Simulation summary

crystal, symmetry, theory, energy at which direct absorption first reaches 1 per micrometre [eV], calculated absorption onset relative to the band gap [eV], energy at which direct absorption first reaches 10 per micrometre [eV], direct contribution to the absorption coefficient at 589 nm [per μm], theoretical maximum power conversion efficiency of a 0.5 μm thick solar cell from direct absorption [%]
KO6PuSr2, "P2_1/c, monoclinic", r2SCAN shifted to the HSE06 gap, 3.54, 0.13, 3.64, 0.00, 1.1